DFT (PBEsol) gives marcasite-type ruthenium diarsenide in Pnnm (+1.5% strain applied along the [010] axis) a directional harmonic mean hole mass ⟨1/mh*⟩⁻¹ of 0.277 mₑ, an energy relative to the unstrained structure of 4.031 meV per atom and a uniaxial stress (tension positive) of 5.236 GPa.
DFT (PBE) gives YTlS2 in R-3m (lattice fixed to that of TlBiS2) a directional harmonic mean hole mass ⟨1/mh*⟩⁻¹ of 0.355 mₑ.
DFT (PBE) gives potassium niobate in Pm-3m (remark: doubtful) a directional harmonic mean hole mass ⟨1/mh*⟩⁻¹ of 1.520 mₑ.
DFT (PBEsol) gives hexagonal zinc selenide ((0001) biaxial strain, ε = +1.5%) a directional harmonic mean hole mass ⟨1/mh*⟩⁻¹ of 0.235 mₑ, an energy relative to the unstrained structure of 3.746 meV per atom and an avg. in-plane stress (+ = tension) of 1.889 GPa. In experiments on unstrained ZnSe (zincblende, F-43m), the hole mass is 0.6 m_e (300 K).
GFN1-xTB (tight binding) predicts that Ag2ClI in R-3m has a directional harmonic mean hole mass ⟨1/mh*⟩⁻¹ of 0.507 mₑ, an isotropic shear modulus μ (Hill approximation) of 12.31 GPa, a Young's modulus E in the Hill approximation of 34.38 GPa, a single-crystal elastic constant C11 of 80.05 GPa and a single-crystal elastic constant C12 of 50.97 GPa.
rVV10 gives In2B3N3P2 in Cm (under 5 GPa pressure) a directional harmonic mean hole mass ⟨1/mh*⟩⁻¹ of 0.647 mₑ.
DFT-LDA predicts that SnZn2GeO6 in R3 (remark: doubtful) has a directional harmonic mean hole mass ⟨1/mh*⟩⁻¹ of 2.830 mₑ.
DFT (PBE) predicts that CuGaSiO4 in Cc (+1.5% biaxial strain in the (001) plane) (remark: doubtful) has a directional harmonic mean hole mass ⟨1/mh*⟩⁻¹ of 3.032 mₑ.
DFT (PBEsol) gives SnGe5N8 in R-3m (remark: doubtful) a directional harmonic mean hole mass ⟨1/mh*⟩⁻¹ of 0.820 mₑ.
GLLB-SC gives SnGeN2 in Ima2 ((001) biaxial strain, ε = -0.75%) a directional harmonic mean hole mass ⟨1/mh*⟩⁻¹ of 0.637 mₑ.
SCAN gives AlIn2YO6 in R3 (+0.8% strain applied along the [0001] axis) a directional harmonic mean hole mass ⟨1/mh*⟩⁻¹ of 2.297 mₑ, an energy relative to the unstrained structure of 0.369 meV per atom and a uniaxial stress (tension positive) of 1.520 GPa.
PBE+D3(BJ) gives CsCNS in Pnma (+1% biaxial strain parallel to (001), zero out-of-plane strain) a directional harmonic mean hole mass ⟨1/mh*⟩⁻¹ of 5.035 mₑ.
PW91 predicts that mercury sulfide in P3_221 (remark: doubtful) has a directional harmonic mean hole mass ⟨1/mh*⟩⁻¹ of 1.446 mₑ.
rSCAN predicts that MgSn7O8 in R3m has a directional harmonic mean hole mass ⟨1/mh*⟩⁻¹ of 1.839 mₑ.
PBEsol+D3 predicts that lithium indium diselenide in Pna2_1 ((010) biaxial strain, ε = -1%) has a directional harmonic mean hole mass ⟨1/mh*⟩⁻¹ of 0.473 mₑ.
DFT-LDA gives CdHgZnS3 in Imm2 (+2.25% shear strain between [001] and [100]) a directional harmonic mean hole mass ⟨1/mh*⟩⁻¹ of 0.188 mₑ, an energy relative to the unstrained structure of 1.116 meV per atom and a tangential stress of 0.715 GPa.
DFT (PBEsol) predicts that AlGaY2P4 in Cm has a directional harmonic mean hole mass ⟨1/mh*⟩⁻¹ of 1.247 mₑ.
DFT (PBEsol) predicts that In2PO5 in P-1 ((001) biaxial strain, ε = -1%) (remark: doubtful) has a directional harmonic mean hole mass ⟨1/mh*⟩⁻¹ of 2.241 mₑ.
SCAN predicts that AlGa3As4 in Pm ([001], [100] shear strain component = +3%) has a directional harmonic mean hole mass ⟨1/mh*⟩⁻¹ of 0.125 mₑ.
r2SCAN meta-GGA gives Hg3Cd3Mg2Se8 in P222 a directional harmonic mean hole mass ⟨1/mh*⟩⁻¹ of 0.221 mₑ.
DFT (PBEsol) predicts that Al4PAs2Sb in Pmm2 (+3% biaxial strain parallel to (001), zero out-of-plane strain) (remark: doubtful) has a directional harmonic mean hole mass ⟨1/mh*⟩⁻¹ of 0.379 mₑ.
DFT (PBEsol) predicts that BaPbZr2O6 in I-42m (remark: doubtful) has a directional harmonic mean hole mass ⟨1/mh*⟩⁻¹ of 1.270 mₑ.
DFT (PBE) predicts that Al2In2AsSb3 in Pmm2 ((100) biaxial strain, ε = -0.8%) has a directional harmonic mean hole mass ⟨1/mh*⟩⁻¹ of 0.097 mₑ.
rVV10 gives h-boron nitride in P6_3/mmc (-0.75% strain applied along the [1-100] axis) (remark: doubtful) a directional harmonic mean hole mass ⟨1/mh*⟩⁻¹ of 1.159 mₑ.
LAK predicts that scheelite-type silver perrhenate (remark: doubtful) has a directional harmonic mean hole mass ⟨1/mh*⟩⁻¹ of 2.123 mₑ.
DFT (PBEsol) gives BiLi2SbO6 in R3 a directional harmonic mean hole mass ⟨1/mh*⟩⁻¹ of 2.044 mₑ.
revPBE gives FeMgPbH6 in F-43m a directional harmonic mean hole mass ⟨1/mh*⟩⁻¹ of 2.852 mₑ.
DFT (PBE) gives Ti3HfO8 in C2/m (+0.8% strain applied along the [001] axis) a directional harmonic mean hole mass ⟨1/mh*⟩⁻¹ of 3.261 mₑ, an energy relative to the unstrained structure of 0.317 meV per atom and a uniaxial stress (tension positive) of 1.170 GPa.
r2SCAN meta-GGA gives CdZn3S3Se in R3m a directional harmonic mean hole mass ⟨1/mh*⟩⁻¹ of 0.384 mₑ.
DFT (PBEsol) gives cadmium gallate in R3m ([1-100], [0001] shear strain component = +1.5%) (remark: doubtful) a directional harmonic mean hole mass ⟨1/mh*⟩⁻¹ of 2.250 mₑ.
AM05 predicts that Ti2CaSrO6 in I-42m ((001) biaxial strain, ε = -3.6%) has a directional harmonic mean hole mass ⟨1/mh*⟩⁻¹ of 0.829 mₑ.
DFT (PBEsol) gives Ge2SiN4 in Cc (under 4 GPa pressure) (remark: doubtful) a directional harmonic mean hole mass ⟨1/mh*⟩⁻¹ of 1.274 mₑ.